According to PBEsol, VNi$_2$Ge (P2$_1$/m, monoclinic) has a volume of 12 Å³ per atom.
According to optPBE-vdW, the (1 0 0) surface plane of WCo$_2$Ni (I-4m2, tetragonal) (5.3 Å film) has a density of states within about 0.2 eV of the Fermi level of 1.256 states/eV per atom, a spin polarisation near the Fermi level of -31.72 % and a largest spin moment on one atom of 1.544 μB.